1. Ru(MeCp)2 adsorbed on Ru(0001) precovered with 10.1 H per nm², 1.59 nm² cell: rev-vdW-DF2 (remark: the search may have missed a lower arrangement of the layer) shortest bond from adsorbate C to surface Ru 2.32 Å, shortest bond from adsorbate H to surface Ru 1.93 Å, longest Ru-C bond length within the adsorbate 2.22 Å, longest C-C bond length within the adsorbate 1.50 Å, C-H bond length within the adsorbate 1.16 Å